Task: estimate the PBEsol ΔSCF on r2SCAN geometries result for Na on In's site in zinc-blende InP (F-43m) (charge -2, atom: P with 3 In at 2.50 Å and 1 Na at 2.62 Å, 2.6 Å from the defect) (remark: such values missed their lab check, which had only other elements; one k-point can split like atoms by about 0.3 eV).
Answer: P 2p core-level binding energy shift from the defect-free crystal -1.11 eV

Task: estimate the HSE06 ΔSCF on r2SCAN geometries result for Si-site P neighboring Si-site P in zircon-type HfO4Si (charge 0, atom: P with 3 O at 1.57 to 1.59 Å and 1 Si at 2.31 Å, part of the defect) (remark: such values missed their lab check, which had only other elements).
Answer: P 2p XPS chemical shift vs. P on the Si site (q = +1) -2.50 eV

Task: estimate the r2SCAN ΔSCF result for N-site P neighboring Li at an interstitial site in wurtzite GaN (P63mc, No. 186) (charge +1, atom: P with 4 Ga at 2.21 to 2.23 Å and 1 Li at 2.54 Å, part of the defect) (remark: such values missed their lab check, which had only other elements).
Answer: P 2p XPS chemical shift vs. P on the Ga site (q = +2) -5.62 eV, initial-state component of the P 2p XPS chemical shift, referenced to phosphorus substituting for gallium in the +2 charge state -5.16 eV and core-hole screening contribution to the P 2p binding-energy shift with respect to substitutional P_Ga with charge +2 -0.46 eV

Q: What does r2SCAN ΔSCF give for P-site N neighboring the P vacancy in zincblende GaP (F-43m, No. 216) (charge +3, atom: P with 4 Ga at 2.34 to 2.41 Å, 3.8 Å from the defect) (remark: such values missed their lab check, which had only other elements; one k-point can split like atoms by about 0.3 eV)?
A: The P 2p core-level binding energy shift from the defect-free crystal is 0.96 eV, the P 2p BE shift due to initial-state effects, relative to the perfect lattice is 1.00 eV and the final-state contribution to the P 2p core-level shift relative to the perfect crystal is -0.04 eV.